{"compound": "Fe2Mn5Ni7", "space_group": "P4/mmm", "system": "under biaxial strain of +1.2% in the (001) plane", "method": "MEAM (force field)", "volume [Å^3/atom]": 11.8}
{"compound": "Mn2NiPdSb2", "space_group": "R3m", "system": "under biaxial strain of -1% in the (0001) plane", "method": "GGA-PBEsol", "volume [Å^3/atom]": 17.6}